First-principles data

When TlCaO₆I (space group P312) (in the BaTlO₆I lattice) is calculated with PBEsol, the C11 is 63.47 GPa, the C12 is 110.0 GPa, the C13 is 0.94 GPa, the C33 is 46.63 GPa and the C44 is 1.92 GPa.
When ReRb₂CsO₄ (space group I4̄) is calculated with PET-OMat-S (machine-learned potential), the C11 is 54.38 GPa, the C12 is 17.06 GPa, the C13 is 21.69 GPa, the C33 is 25.60 GPa and the C44 is 9.79 GPa.
When PbCdSe2 (space group I-42d) is calculated with PBEsol (remark: doubtful: the cell is unstable against strain in DFT), the C11 is 50.13 GPa, the C12 is 41.22 GPa, the C13 is 39.00 GPa, the C33 is 40.04 GPa and the C44 is 0.17 GPa.
When MgCl₂ (space group Fm3̄m) is calculated with PBEsol (remark: doubtful: the cell is unstable against strain in DFT), the C11 is 145.1 GPa, the C12 is 8.17 GPa and the C44 is -13.57 GPa.
When HgLiNaTe₂ (space group I4̄m2) is calculated with PBEsol (remark: doubtful: the cell is unstable against strain in DFT), the C11 is 49.79 GPa, the C12 is 6.84 GPa, the C13 is 12.33 GPa, the C33 is 54.52 GPa and the C44 is -11.74 GPa.
We ran PET-OMat-S (machine-learned potential) on BiAuS₂ (space group R3̄m) and found that its C11 is 76.73 GPa, its C12 is 89.39 GPa, its C13 is 55.89 GPa, its C33 is 80.06 GPa and its C44 is -41.79 GPa.
When AuInGeS4 (space group I-4) is calculated with PBEsol, the C11 is 49.08 GPa, the C12 is 21.01 GPa, the C13 is 33.82 GPa, the C33 is 55.99 GPa and the Hill-averaged shear modulus G_H is 12.85 GPa.
We ran PET-OMat-S (machine-learned potential) on CoCuBi (space group F-43m) (remark: doubtful: the cell is unstable against strain in DFT) and found that its C11 is 76.72 GPa, its C12 is 97.79 GPa and its C44 is -3.09 GPa.
We ran PET-OMat-S (machine-learned potential) on CsCl-type RhZr and found that its C11 is 110.8 GPa, its C12 is 182.7 GPa and its C44 is 38.81 GPa.
When PtSc2SnO6 (space group R3) is calculated with MACE-MPA-0 (machine-learned potential), the C11 is -770.3 GPa, the C12 is 1142 GPa, the C13 is 124.2 GPa, the C33 is 203.0 GPa and the C44 is -3021 GPa.
When Pb₄BeS₃Se₂ (space group I4/mmm) is calculated with PBEsol (remark: doubtful: the cell is unstable against strain in DFT), the C11 is 70.56 GPa, the C12 is 35.23 GPa, the C13 is 4.95 GPa, the C33 is 64.33 GPa and the C44 is -5.61 GPa.
We ran MACE-MPA-0 (machine-learned potential) on MoRuN₂ (space group R3̄m) and found that its C11 is 221.7 GPa, its C12 is 238.9 GPa, its C13 is 193.8 GPa, its C33 is 450.8 GPa and its C44 is 58.11 GPa.
When Pt₃Co₄Nb₂ (space group P3̄m1) is calculated with SevenNet-l3i5 (machine-learned potential) (remark: doubtful: the cell is unstable against strain in DFT), the C11 is 265.0 GPa, the C12 is 213.5 GPa, the C13 is 160.2 GPa, the C33 is 334.1 GPa and the C44 is 24.67 GPa.
When SnPd₃ (space group Fm3̄m) (in the Li₃Sn lattice) is calculated with PET-MAD-S 1.6 (machine-learned potential), the C11 is 77.13 GPa, the C12 is 101.6 GPa and the C44 is 40.13 GPa.
When Ru₆BSi₂ (space group P6̄2m) is calculated with PBEsol (remark: doubtful: the cell is unstable against strain in DFT), the C11 is 333.2 GPa, the C12 is 373.9 GPa, the C13 is 189.9 GPa, the C33 is 512.1 GPa and the C44 is 162.8 GPa.
We ran r2SCAN on AlRu₃U₂ (space group P6₃/mmc) (remark: doubtful: the cell is unstable against strain in DFT) and found that its C11 is 282.8 GPa, its C12 is 107.7 GPa, its C13 is 182.4 GPa, its C33 is 306.8 GPa and its C44 is -58.95 GPa.
We ran PET-OMAD-S (machine-learned potential) on VGaSe2 (space group R-3m) and found that its C11 is 89.05 GPa, its C12 is 31.75 GPa, its C13 is 18.36 GPa, its C33 is 98.39 GPa and its C44 is -1.43 GPa.
When InFe₃ (space group Fm3̄m) is calculated with SevenNet-l3i5 (machine-learned potential), the C11 is 148.3 GPa, the C12 is 150.4 GPa and the C44 is 30.44 GPa.
We ran PET-OMat-S (machine-learned potential) on Ni (space group Pm-3n) (remark: doubtful: the cell is unstable against strain in DFT) and found that its C11 is 377.2 GPa, its C12 is 104.6 GPa and its C44 is -24.73 GPa.
When CoFe₂LuC (space group P4/mmm) is calculated with HSE06 (remark: doubtful: the cell is unstable against strain in DFT), the C11 is 257.9 GPa, the C12 is 67.71 GPa, the C13 is 77.99 GPa, the C33 is 225.7 GPa and the C44 is -149.6 GPa.
When B20 AlPt (space group P2₁3) is calculated with EAM (force field), the C11 is 134.5 GPa, the C12 is 153.5 GPa and the C44 is 20.16 GPa.
We ran PET-OMat-S (machine-learned potential) on SnRhSrBa (space group R3m) and found that its C11 is 39.01 GPa, its C12 is 29.83 GPa, its C13 is -1.29 GPa, its C33 is -2.27 GPa and its C44 is -1.33 GPa.
We ran PET-OMat-S (machine-learned potential) on TaVGe (space group I4/mmm) (remark: doubtful: the cell is unstable against strain in DFT) and found that its C11 is 121.4 GPa, its C12 is 177.8 GPa, its C13 is 117.1 GPa, its C33 is 282.3 GPa and its C44 is 24.24 GPa.
When Rb₃AsS₄ (space group I4̄3m) is calculated with PET-MAD-S 1.6 (machine-learned potential), the C11 is 38.35 GPa, the C12 is 5.73 GPa and the C44 is -4.09 GPa.
We ran PBEsol on TlHg₂LiO₄ (space group I4̄2m) (remark: doubtful: the cell is unstable against strain in DFT) and found that its C11 is 70.10 GPa, its C12 is 67.41 GPa, its C13 is 73.21 GPa, its C33 is 103.3 GPa and its C44 is -44.54 GPa.
When ZnPb₃Se₄ (space group P4̄3m) is calculated with GFN1-xTB (tight binding), the C11 is 52.77 GPa, the C12 is 40.35 GPa and the C44 is -20.08 GPa.
We ran SevenNet-0 (machine-learned potential) on AuAgCl6 (space group P312) and found that its C11 is 17.26 GPa, its C12 is 16.76 GPa, its C13 is 13.27 GPa, its C33 is 35.31 GPa and its C44 is 5.06 GPa.
When PbAgNi₂ (space group Fm3̄m) is calculated with EAM (force field), the C11 is 95.89 GPa, the C12 is 98.57 GPa and the C44 is 30.14 GPa.
We ran SevenNet-0 (machine-learned potential) on InPbAsSe (space group R3m) (in the CdInAsSe lattice) and found that its C11 is 45.14 GPa, its C12 is 63.53 GPa, its C13 is 59.09 GPa, its C33 is 55.65 GPa and its C44 is -28.07 GPa.
When PAuF6 (space group Fm-3m) is calculated with SevenNet-l3i5 (machine-learned potential), the C11 is 25.79 GPa, the C12 is 32.48 GPa and the C44 is 0.66 GPa.
We ran PET-OMat-S (machine-learned potential) on Al₂Ni₇ (space group P3̄m1) and found that its C11 is 322.3 GPa, its C12 is 137.9 GPa, its C13 is 88.55 GPa, its C33 is 370.9 GPa and its C44 is 38.66 GPa.
We ran MACE-MPA-0+D3(BJ) (machine-learned potential) on La₂CaO₄ (space group Fd3̄m) (in the CaY₂O₄ lattice) and found that its C11 is 158.3 GPa, its C12 is 159.8 GPa and its C44 is 16.46 GPa.